According to optB88-vdW//rev-vdW-DF2, Mo(PF₃)₆(ads) on Mo₅Si₃(110) with Si termination (remark: the same calculation in rev-vdW-DF2 missed its lab check on binding energies) has a Gibbs adsorption energy within the harmonic approximation at 200 °C and 10 Pa of 0.70 eV, a Gibbs adsorption energy within the harmonic approximation at 300 °C and 10 Pa of 0.98 eV and a Gibbs adsorption energy within the harmonic approximation at 400 °C and 10 Pa of 1.25 eV. According to r2SCAN+rVV10//rev-vdW-DF2, Al(dmap)Cl2 adsorbed on Al-terminated Ni2Al3(10-11) (dmap: 1-dimethylamino-2-propoxide) (remark: the same calculation in rev-vdW-DF2 missed its lab check on binding energies) has a Gibbs adsorption energy within the harmonic approximation at 200 °C and 10 Pa of -0.78 eV, a Gibbs adsorption energy within the harmonic approximation at 300 °C and 10 Pa of -0.50 eV and a Gibbs adsorption energy within the harmonic approximation at 400 °C and 10 Pa of -0.22 eV. At the r2SCAN+rVV10//rev-vdW-DF2 level, CH₃Br adsorbed on silicon-terminated ZrSi₂(021) (lattice axes c < a < b) (remark: the same calculation in rev-vdW-DF2 missed its lab check on binding energies) shows a Gibbs adsorption energy within the harmonic approximation at 200 °C and 10 Pa of 0.53 eV, a Gibbs adsorption energy within the harmonic approximation at 300 °C and 10 Pa of 0.75 eV and a Gibbs adsorption energy within the harmonic approximation at 400 °C and 10 Pa of 0.97 eV. At the optB88-vdW//rev-vdW-DF2 level, the SiF₂I₂ adsorbate on the Co/Si-terminated CoSi₂(110) facet (remark: the same calculation in rev-vdW-DF2 missed its lab check on binding energies) shows a Gibbs adsorption energy within the harmonic approximation at 200 °C and 10 Pa of 0.42 eV, a Gibbs adsorption energy within the harmonic approximation at 300 °C and 10 Pa of 0.68 eV and a Gibbs adsorption energy within the harmonic approximation at 400 °C and 10 Pa of 0.93 eV. According to r2SCAN+rVV10//rev-vdW-DF2, cyclo[CH(CH₃)CH₂CH₂CH₂CH₂]* on D0₂₃-ZrAl₃(110), Al termination (remark: the same calculation in rev-vdW-DF2 missed its lab check on binding energies) has a Gibbs adsorption energy within the harmonic approximation at 200 °C and 10 Pa of 0.72 eV, a Gibbs adsorption energy within the harmonic approximation at 300 °C and 10 Pa of 0.96 eV and a Gibbs adsorption energy within the harmonic approximation at 400 °C and 10 Pa of 1.19 eV. At the rev-vdW-DF2 level, BH2OC(CF3)(CHC(CF3)(O)) adsorbed on Ir(111) (remark: this method missed its lab check on binding energies; a bond is so stretched that an adsorbate may be little more than its pieces; a lower, chelated state may have been missed; some starts fell apart, so it may be short-lived) shows a Gibbs adsorption energy within the harmonic approximation at 200 °C and 10 Pa of -0.86 eV, a Gibbs adsorption energy within the harmonic approximation at 300 °C and 10 Pa of -0.55 eV and a Gibbs adsorption energy within the harmonic approximation at 400 °C and 10 Pa of -0.25 eV. At the RPBE//rev-vdW-DF2 level, SiH3F adsorbed on Si-terminated HfSi(210) (axes b < c < a) (remark: the same calculation in rev-vdW-DF2 missed its lab check on binding energies) shows a Gibbs adsorption energy within the harmonic approximation at 200 °C and 10 Pa of 0.48 eV, a Gibbs adsorption energy within the harmonic approximation at 300 °C and 10 Pa of 0.73 eV and a Gibbs adsorption energy within the harmonic approximation at 400 °C and 10 Pa of 0.98 eV. According to RPBE//rev-vdW-DF2, CHCOH adsorbed on Al/Ru-terminated RuAl(110) (remark: the same calculation in rev-vdW-DF2 missed its lab check on binding energies) has a Gibbs adsorption energy within the harmonic approximation at 200 °C and 10 Pa of -1.19 eV, a Gibbs adsorption energy within the harmonic approximation at 300 °C and 10 Pa of -0.91 eV and a Gibbs adsorption energy within the harmonic approximation at 400 °C and 10 Pa of -0.63 eV. According to r2SCAN+rVV10//rev-vdW-DF2, CH₃CH(CH₃)NC(CH₃)NC(CH₃)CH₃(ads) on NiAl(100) with Al termination (remark: the same calculation in rev-vdW-DF2 missed its lab check on binding energies) has a Gibbs adsorption energy within the harmonic approximation at 200 °C and 10 Pa of -2.18 eV, a Gibbs adsorption energy within the harmonic approximation at 300 °C and 10 Pa of -1.85 eV and a Gibbs adsorption energy within the harmonic approximation at 400 °C and 10 Pa of -1.53 eV. According to optB88-vdW//rev-vdW-DF2, the SiCl₃I adsorbate on the Si/Ti-terminated Ti₅Si₃(0001) facet (remark: the same calculation in rev-vdW-DF2 missed its lab check on binding energies; the program warned about an electronic state) has a Gibbs adsorption energy within the harmonic approximation at 200 °C and 10 Pa of -1.30 eV, a Gibbs adsorption energy within the harmonic approximation at 300 °C and 10 Pa of -1.04 eV and a Gibbs adsorption energy within the harmonic approximation at 400 °C and 10 Pa of -0.79 eV. At the rev-vdW-DF2 level, SiF3N(CH3)2 adsorbed on Ni-terminated δ-Ni2Si(100) (axes b < a < c) (remark: this method missed its lab check on binding energies) shows a Gibbs adsorption energy within the harmonic approximation at 200 °C and 10 Pa of 0.28 eV. According to rev-vdW-DF2, AlCp adsorbed on Al/Cu-terminated θ-CuAl2(101) (remark: this method missed its lab check on binding energies) has a Gibbs adsorption energy within the harmonic approximation at 200 °C and 10 Pa of -0.44 eV, a Gibbs adsorption energy within the harmonic approximation at 300 °C and 10 Pa of -0.21 eV and a Gibbs adsorption energy within the harmonic approximation at 400 °C and 10 Pa of 0.03 eV. At the r2SCAN+rVV10//rev-vdW-DF2 level, cyclo[CH(SiI₃)CHCHCHCH] on the Mo/Si-terminated tetragonal MoSi₂(110) surface (remark: the same calculation in rev-vdW-DF2 missed its lab check on binding energies; some starts fell apart, so it may be short-lived) shows a Gibbs adsorption energy within the harmonic approximation at 200 °C and 10 Pa of -1.44 eV, a Gibbs adsorption energy within the harmonic approximation at 300 °C and 10 Pa of -1.14 eV and a Gibbs adsorption energy within the harmonic approximation at 400 °C and 10 Pa of -0.85 eV. According to r2SCAN+rVV10//rev-vdW-DF2, AlH2(dmap) adsorbed on Al/Cu-terminated η2-CuAl(001) (axes b < c < a) (dmap: 1-dimethylamino-2-propoxide) (remark: the same calculation in rev-vdW-DF2 missed its lab check on binding energies) has a Gibbs adsorption energy within the harmonic approximation at 200 °C and 10 Pa of -1.52 eV, a Gibbs adsorption energy within the harmonic approximation at 300 °C and 10 Pa of -1.22 eV and a Gibbs adsorption energy within the harmonic approximation at 400 °C and 10 Pa of -0.92 eV.